Computed values

At the the Bethe-Salpeter equation for an X-ray absorption spectrum (on r2SCAN's bands) level, LiMgAlF6 (#150) (remark: at one of F's 3 sites) shows a cross-section at the first peak of the F K edge by the Bethe-Salpeter equation of 1.39 Mb.